DFT results

barium yttrium manganese phosphide (BaYMn₄P₄) (P4/mmm, tetragonal) / r²SCAN / shear modulus: 42.6 GPa / Young's modulus: 104 GPa / ν: 0.22 / ρ: 5.14 g/cm^3 / B: 59.0 GPa / universal elastic anisotropy index: 0.44
Hf₃Co₄Ge₂Si₂ (Immm, orthorhombic) / r²SCAN / shear modulus: 115 GPa / Young's modulus: 284 GPa / ν: 0.24 / ρ: 10.4 g/cm^3 / B: 180 GPa / universal elastic anisotropy index: 0.15
intermetallic Dy₃Rh₃Ga₈ (Immm, orthorhombic) / r²SCAN / shear modulus: 55.6 GPa / Young's modulus: 142 GPa / ν: 0.28 / ρ: 9.07 g/cm^3 / B: 106 GPa / universal elastic anisotropy index: 0.21
zirconium cobalt boride (ZrCo₅B₂) (Immm, orthorhombic) / r²SCAN / shear modulus: 98.0 GPa / Young's modulus: 255 GPa / ν: 0.30 / ρ: 7.98 g/cm^3 / B: 210 GPa / universal elastic anisotropy index: 2.1
intermetallic La₂RhAl₃ (R-3m, rhombohedral) / r²SCAN / shear modulus: 44.8 GPa / Young's modulus: 114 GPa / ν: 0.28 / ρ: 6.12 g/cm^3 / B: 85.2 GPa / universal elastic anisotropy index: 0.14
Sm3InS6 (Pnnm) / r²SCAN / shear modulus: 40.6 GPa / Young's modulus: 105 GPa / ν: 0.29 / ρ: 5.63 g/cm^3 / B: 83.4 GPa / universal elastic anisotropy index: 0.08
nickel oxide (Ni₅O₈) (R-3m, rhombohedral) / r²SCAN+U / shear modulus: 74.9 GPa / Young's modulus: 189 GPa / ν: 0.26 / ρ: 5.25 g/cm^3 / B: 122 GPa / universal elastic anisotropy index: 1.1
Y₂NS (R-3m, rhombohedral) / r²SCAN / shear modulus: 84.5 GPa / Young's modulus: 207 GPa / ν: 0.23 / ρ: 5.24 g/cm^3 / B: 126 GPa / universal elastic anisotropy index: 0.25
Mn₁₃Al₄Sb₂Si₂O₂₈ (C2/m, monoclinic) / r²SCAN+U / shear modulus: 55.4 GPa / Young's modulus: 147 GPa / ν: 0.33 / ρ: 4.56 g/cm^3 / B: 140 GPa / universal elastic anisotropy index: 0.14
intermetallic Sm₈CoGa₃ (P6₃mc, hexagonal) / r²SCAN / shear modulus: 22.5 GPa / Young's modulus: 58.8 GPa / ν: 0.31 / ρ: 7.68 g/cm^3 / B: 49.8 GPa / universal elastic anisotropy index: 1.0
CsMn₂V₂O₇Cl (Pma2, orthorhombic) / r²SCAN+U / shear modulus: 17.9 GPa / Young's modulus: 47.2 GPa / ν: 0.32 / ρ: 3.72 g/cm^3 / B: 42.4 GPa / universal elastic anisotropy index: 1.6
intermetallic TiNbCr (Imma, orthorhombic) / r²SCAN / shear modulus: 44.2 GPa / Young's modulus: 118 GPa / ν: 0.33 / ρ: 6.49 g/cm^3 / B: 116 GPa / universal elastic anisotropy index: 0.38
copper cobalt chromium oxide (Cu₂CoCrO₄) (P-3m1, trigonal) / r²SCAN+U / shear modulus: 69.0 GPa / Young's modulus: 184 GPa / ν: 0.33 / ρ: 6.07 g/cm^3 / B: 170 GPa / universal elastic anisotropy index: 2.1
intermetallic Y₃NiGa₃Sn₂ (P-62m, hexagonal) / r²SCAN / shear modulus: 36.8 GPa / Young's modulus: 94.4 GPa / ν: 0.28 / ρ: 6.60 g/cm^3 / B: 72.4 GPa / universal elastic anisotropy index: 1.3
Zr₃Ti₃Ge₂Si (P-62m, hexagonal) / r²SCAN / shear modulus: 85.2 GPa / Young's modulus: 212 GPa / ν: 0.25 / ρ: 6.07 g/cm^3 / B: 139 GPa / universal elastic anisotropy index: 0.49
scandium gallium sulfide (Sc₇GaS₅) (Cmcm, orthorhombic) / r²SCAN / shear modulus: 54.0 GPa / Young's modulus: 137 GPa / ν: 0.27 / ρ: 3.73 g/cm^3 / B: 97.5 GPa / universal elastic anisotropy index: 0.42